According to DFT-PBE, ordered Ge0.75Si0.25O2 [Cc] has an energy relative to the P2/m order of -2.154 meV/atom.
At the DFT-r2SCAN level, Sn2GeSiO8 [Pm] shows an energy relative to the P2/m order of 3.993 meV/atom.